Simulation summary

compound; space group; system; method; remark; result
Sc2TeS2; Immm; Te on S's site, in the growth that favours it most; r²SCAN+rVV10 with HSE06 band edges; -; "formation energy at the VBM for charge state +4 0.95 eV; formation energy at the VBM for charge state +3 1.00 eV; formation energy at the VBM for charge state +2 0.71 eV; formation energy at the VBM for charge state +1 0.43 eV; formation energy at the VBM for charge state 0 0.40 eV"
Ag3FeV2O8; C2/c; (11-4) surface, ending in O over O and O, from the bulk band edges; r²SCAN+U; -; EA 5.09 eV
monoclinic Ag2 Al2 S3 Se1; C2; selenium-on-sulfur antisite (SeS), 4c site (0.25, 0.27, 0.7), most favorable growth conditions for this defect; r²SCAN with HSE06 band edges; -; formation energy at the VBM for charge state 0 0.02 eV
Pb₀.₂₅₅Ca₀.₇₄₅S; Fm-3m; statistically disordered mixed crystal; r²SCAN+rVV10; -; E_form -2.01 eV/atom
monoclinic Ga1 In1 O4 Zn1; P2/m; indium–oxygen divacancy (VIn–VO), compositionally ordered alloy; r2SCAN meta-GGA; "the host may rearrange around v_In–v_O(+2); a lower state of v_In–v_O(+2) may be missing"; metastable double donor level (+2/+1) above E_v -0.28 eV
TlLuTe2; R-3m; Fe on Lu's site, in the growth that favours it most; r²SCAN+rVV10 with HSE06 band edges; further charges may be stable; formation energy with the Fermi level at midgap -0.03 eV
cubic Al4 In3 Sr11; Fm-3m; (111) surface, Al termination above 3 Sr; r2SCAN meta-GGA; -; E_vac − E_F 2.94 eV
orthorhombic SiSe₂; -; arsenic replacing silicon (AsSi); r²SCAN+rVV10 with HSE06 band edges; -; "number of unpaired electrons in the +1 charge state 0.00; number of unpaired electrons in the 0 charge state 1; number of unpaired electrons in the -1 charge state 0.00"
orthorhombic Al1 Co3 Y3; Cmcm; (010) surface, 2 Y termination above Co; r2SCAN meta-GGA; -; vertical relaxation of surface yttrium (negative towards the centre of the slab) -0.25 Å
Ba₂InNbO₆ (barium indium niobium oxide); Fm3̄m; Tb replacing In, growth conditions most conducive to defect formation; r²SCAN with HSE06 band edges; further charges may be stable; "formation energy at the VBM for charge state 0 0.25 eV; formation energy at the VBM for charge state -2 10.56 eV"
Gd2(C3H2O6)3·6H2O; R32; (0001) surface, ending in 3 H over 3 H, 3 O and Gd; r²SCAN+rVV10; -; "cleavage energy 46.1 meV/Å^2; unoccupied surface-state position below the conduction band edge 0.17 eV; mean tensile surface stress (τ_11 + τ_22)/2 0.4 N/m"
rhombohedral Cd5 S4 Se1; R3m; terbium replacing cadmium (TbCd), under growth conditions most conducive to the defect, on the 3a site at (0, 0, 0.8); r²SCAN+rVV10 with HSE06 band edges; -; formation energy with the Fermi level at midgap 0.50 eV
zinc-blende CdTe; F-43m; complex formed by arsenic replacing tellurium and arsenic replacing tellurium (AsTe–AsTe); HSE06 hybrid DFT; -; "binding energy E_b for Fermi energy at mid-gap (positive if bound) -0.31 eV; binding energy E_b for Fermi energy at the conduction band edge (positive if bound) -0.31 eV"
La6Bi2Sb3Se; C2/m; (100) surface, ending in La2BiSb over La2SbSe; r²SCAN+rVV10; -; E_vac − E_F 3.53 eV
Ba5Sr4In4; I4/m; (110) surface, ending in In over Sr; r2SCAN meta-GGA; -; E_vac − E_F 2.39 eV
monoclinic H10 N6 P2 S1; P2₁/c; silicon replacing nitrogen (SiN), 4e site (0.01, 0.56, 0.24); DD-RSH-CAM; -; "transition level (+1/-1) above E_v 3.92 eV; transition level (+1/-1) below E_c 3.39 eV"